Simulation summary

We ran PBEsol on Ag2MnSiSe4 (space group I-4) and found that its V/N is 24 Å3/atom.